Calculated properties

formula & symmetry & case & method & result \\
\hline
tetragonal Be$_2$GeSiP$_4$ & #82 & silicon-site vacancy (V$_\text{Si}$) & r2SCAN with HSE06 band edges & E$_{ZPL}$ (electron capture, initial charge +1) 1.05 eV; relaxation energy E$_{rel}$ (electron capture, initial charge +1) 0.37 eV; average phonon energy ⟨ħω⟩ for electron trapping at a defect of charge +1 31 meV; lower limit on the Huang–Rhys factor for electron capture by a center of charge +1 11.8; classical ΔE$_b$ for nonradiative electron capture at charge +1 0.32 eV; emission peak energy for radiative electron capture in charge state +1 0.68 eV \\
orthorhombic Pb$_3$ZrTi$_2$O$_9$ & #25 & europium dopant on a lead site (Eu$_\text{Pb}$), at (0, 0, 0) on Wyckoff site 1a, growth optimized to form this defect & r2SCAN with HSE06 band edges & formation energy ΔE$_f$ with the Fermi level at the center of the bandgap 0.11 eV \\